Calculated properties

| compound | space group | case | functional | remark | result |
|---|---|---|---|---|---|
| In₂GeS₄ | Pnma, #62 | small hole polaron | r2SCAN | no self-trapped carrier was found | EST 0.00 eV |
| BaCa₂MgSi₂O₈ | P3̄, #147 | small hole polaron | r2SCAN | - | EST 1.03 eV; energy level above the valence band maximum 2.64 eV; lattice distortion energy 1.61 eV; hopping barrier 0.10 eV |
| Na₂MgSi₅O₁₂ clinopyroxene | - | small hole polaron | r2SCAN | - | EST 1.27 eV; energy level above the valence band maximum 3.09 eV; lattice distortion energy 1.82 eV |
| potassium metatitanate | Cmcm, #63 | electron trapped by its own lattice distortion | r2SCAN | - | EST 0.59 eV; level position below the CBM 1.58 eV; lattice distortion energy 0.99 eV |
| ordered In₀.₅Al₀.₅Sb | R3m, #160 | electron trapped by its own lattice distortion | r2SCAN+rVV10 | no self-trapped carrier was found | EST 0.00 eV |
| NaPbB₅O₉ | P2₁/c, #14 | electron trapped by its own lattice distortion | r2SCAN | - | EST 0.92 eV; level position below the CBM 2.46 eV; lattice distortion energy 1.54 eV; hopping barrier 0.33 eV |
| ordered In₀.₇₅Al₀.₂₅Sb | I4̄2m, #121 | small hole polaron | r2SCAN+rVV10 | no self-trapped carrier was found | EST 0.00 eV |
| C₁₁H₁₃ClN₂O₂ | P2₁, #4 | electron trapped by its own lattice distortion | r2SCAN+rVV10 | the carrier may be free | EST 0.17 eV; level position below the CBM 0.47 eV; lattice distortion energy 0.30 eV |